Crystal  Theory  Remark  Result
HfO2 with a crystalline Ru3Ti metal gate, with 7 O/nm² at the interface  r²SCAN  a learned potential made the glass  work function Φ of the detached electrode 5.294 eV; unrelaxed W_sep 2.685 J m-2
a-SiO2/largely crystalline HfO2 with a layer of (Lu,Gd)Ox, Lu:Gd = 75:25  r2SCAN with HSE06's opening  a learned potential made the glass; 4f levels left out  calculated slab band-gap energy 5.052 eV
P3221 SiO2(10-10) on Fm-3m NiSi2(110)  r2SCAN+rVV10  this method missed its lab check  out-of-plane high-frequency dielectric constant of the film 2.43
Lu5Si3 on Si(001), with segregated Bi  r2SCAN with HSE06 band edges  this method failed its lab check  electron barrier height 0.19 eV; hole barrier height 0.93 eV
P-6m2 WC(10-10) on I4/mmm Bi2O2Se(103)  r2SCAN+rVV10  this method failed a lab check: work of separation  interface separation energy 1.40 J m-2
P6/mmm TaB2(10-12) on R3m InGaZnO4(11-20)  r2SCAN+rVV10  this method failed a lab check: work of separation  interface separation energy 2.42 J m-2
interface between Ni(111) and ilmenite-structured MgTiO3(0001)  r2SCAN+rVV10 with HSE06 band edges  -  electron barrier height 2.11 eV
P4/nmm BaZrN2(001) on P63/mmc SrIn2P2(0001)  r2SCAN+rVV10  -  interface separation energy 0.65 J m-2; shortest interatomic distance across the interface 2.17 Å; interfacial dipole energy -2.14 eV